DFT results

compound & case & theory & remark & result \\
\hline
Rh (fcc) sigma-9 (221)[11̄0] symmetric tilt boundary containing P & solute concentration at the boundary of 1 atom/0.87 nm² & r2SCAN & not checked against measurements; the host has moments that may be an artifact & free-surface segregation energy, ΔE_seg^FS, relative to substitutional solute in bulk Rh, for the lowest-energy site on either fracture surface (negative = segregation favored) -2.22 eV \\
interfacial F in the Rh(111)/Si₃N₄(0001) coincidence interface (beta polymorph of Si₃N₄) & solute coverage 1 atom per 1.56 nm², 25:3 coincidence cell, 30° rotation, Si₃N₄ strained 2% and 2% & r2SCAN & not checked against measurements; an idealized interface, with no sites tried inside the Si3N4; the host has moments that may be an artifact; may not be fully relaxed & solute segregation energy to the free Rh fracture surface relative to a substitutional site in bulk Rh (negative if bound) -3.74 eV \\
F-segregated Rh(111)/wz-AlN(0001̄) coincidence interface, N-terminated & solute coverage 1 atom per 0.75 nm², 4:3 coincidence cell, 30° rotation, AlN strained -0.1% and -0.1% & r2SCAN & not checked against measurements; an idealized interface, with no sites tried inside the AlN; a lower, rearranged form isn't counted; a lower, rearranged form on a fracture surface isn't counted; includes a transfer of charge that parted faces wouldn't have & E_seg,FS (solute, bulk Rh substitutional site to AlN fracture surface, negative if bound) -3.38 eV \\
titanium at the coincidence interface of rhodium (111) with silicon-terminated 3C-SiC(111) & solute coverage 1 atom per 0.75 nm², 4:3 coincidence cell, 30° rotation, SiC strained 0.7% and 0.7% & r2SCAN & not checked against measurements; an idealized interface, with no sites tried inside the SiC; the conductor would break within itself first; includes a transfer of charge that parted faces wouldn't have & E_seg,FS (solute, bulk Rh substitutional site to SiC fracture surface, negative if bound) 2.36 eV \\
Mn segregant at the Ta-terminated Rh(111)/WC-type TaN(0001) coincidence interface & solute coverage 1 atom per 1.00 nm², 16:13 coincidence cell, 13.9° rotation, TaN strained 1.5% and 1.5% & r2SCAN & not checked against measurements; an idealized interface, with no sites tried inside the TaN; the host has moments that may be an artifact; the conductor would break within itself first & E_seg,FS (solute, bulk Rh substitutional site to TaN fracture surface, negative if bound) 0.61 eV \\
Al at the Rh(111)/TiN(111) coincidence interface with Ti-terminated TiN & solute coverage 1 atom per 1.00 nm², 16:13 coincidence cell, 13.9° rotation, TiN strained -0.4% and -0.4% & r2SCAN & not checked against measurements; an idealized interface, with no sites tried inside the TiN; the conductor would break within itself first & E_seg,FS (solute, bulk Rh substitutional site to TiN fracture surface, negative if bound) 2.02 eV \\
interfacial Cu in the Rh(111)/bcc-Ta(110) coincidence-lattice supercell & Γ = 1/0.75 atoms/nm², 6:5 interface supercell, twisted by 19.5°, Ta lattice strained -0.4% and -2.4% & r2SCAN & not checked against measurements; an idealized interface, with no sites tried inside the Ta; the host has moments that may be an artifact; the conductor would break within itself first & FS segregation energy on the Ta side of the fracture (reference: substitutional solute in bulk Rh, negative = bound) -0.31 eV \\